Simulation summary

Crystal, Symmetry, Case, Theory, Remark, First plasmon energy E_p (best-conducting or mean polarisation) [eV]
Ti4NiC2, Cmcm, -, "r2SCAN, for the best-conducting or the mean polarisation", above a zero of ε1 at 1.88 eV that is too damped to count, 18.32
delta-WN, P-6m2, -, "r2SCAN, for the best-conducting or the mean polarisation", above a zero of ε1 at 2.69 eV that is too damped to count, 15.24
Na2Sr2Cd15, R-3m, -, "r2SCAN, for the best-conducting or the mean polarisation", -, 8.32
Ti4SiN2, Cmcm, -, "r2SCAN, for the best-conducting or the mean polarisation", above a zero of ε1 at 2.26 eV that is too damped to count, 15.93
rock-salt ZrC, -, -, "r2SCAN, for the best-conducting or the mean polarisation", above a zero of ε1 at 0.61 eV that is too damped to count, 15.92
BaMg6Zn2, P2/m, -, "r2SCAN, for the best-conducting or the mean polarisation", -, 10.23
Sr3Os2O9, R-3m, -, "r2SCAN, for the best-conducting or the mean polarisation", -, 0.91
YMg12, I4/mmm, -, "r2SCAN, for the best-conducting or the mean polarisation", -, 11.08
ZrNi2Zn3, P6/mmm, -, "r2SCAN+rVV10, for the best-conducting or the mean polarisation", above a zero of ε1 at 2.90 eV that is too damped to count, 13.69
Er4UC4, C2/m, -, "r2SCAN, for the best-conducting or the mean polarisation", above a zero of ε1 at 0.34 eV that is too damped to count, 15.06
Sr2PdGa, R3m, -, "r2SCAN, for the best-conducting or the mean polarisation", above a zero of ε1 at 4.32 eV that is too damped to count, 6.82
antiperovskite Ti3InN, -, -, "r2SCAN, for the best-conducting or the mean polarisation", above a zero of ε1 at 3.58 eV that is too damped to count, 15.56
Sc4CP2, Pbam, -, "r2SCAN, for the best-conducting or the mean polarisation", above a zero of ε1 at 0.67 eV that is too damped to count, 17.22
Zr5InBi3, P63/mcm, -, "r2SCAN+rVV10, for the best-conducting or the mean polarisation", above a zero of ε1 at 0.43 eV that is too damped to count, 16.46
Ba3CuZn3, Imm2, -, "r2SCAN, for the best-conducting or the mean polarisation", -, 7.40
Cr5SiB2, I4/mcm, "wavelength: 350, thickness: 10", "PBEsol, for the best-conducting or the mean polarisation", above a zero of ε1 at 1.61 eV that is too damped to count, 23.10